Calculated properties

Compound  Case  Theory  Remark  net Cu GPC at 300 °C [atoms/nm²]  net Cu GPC at 400 °C [atoms/nm²]
thermal ALD of Cu on Cu(111) from Cu(P(CH3)3)(acac), then CH3CH2I, then H2  doses: 10 Pa for 2 s then 100 Pa for 10 s then 100 Pa for 10 s, with 5 s purges, acac: acetylacetonate  a mean-field microkinetic model on r²SCAN+rVV10//rev-vdW-DF2 (worse than guessing on published processes)  this model missed its lab check; the model has no sink for the precursor's carbon, so any that stays limits growth; unlimited, CVD-like growth from an endless supply of gas, with solid C favoured  7700  70